optB88-vdW run on trigonal TaWMo2P4 (space group #156), (11-20) face, slab thickness = 8.1 Å finished: work function = 4.61 eV